Q: What does r2SCAN+rVV10 give for a single N adatom on Cu(100) (remark: this method missed its lab check on barriers)?
A: The minimum activation energy for surface diffusion by hopping is 1.742 eV.